Simulation summary

nickel aluminum silicide Ni2AlSi3 (C2221) / PBEsol / formation energy -0.5 eV per atom
lithium strontium zinc fluoride LiSrZnF6 (P312) / r²SCAN / formation energy -2.9 eV per atom
Ca-Cu-Bi compound CaCuBi (F-43m) / PBEsol+D3(BJ) (remark: doubtful: it includes the strain energy of another functional's geometry) / formation energy -0.5 eV per atom
lead titanium oxide PbTiO3 (C2/m) / r²SCAN / formation energy -2.5 eV per atom [observed: PbTiO3 (distorted CaTiO3 type, P4mm): formation enthalpy -286.5 kcal/mol, or -2.485 eV/atom (298 K)]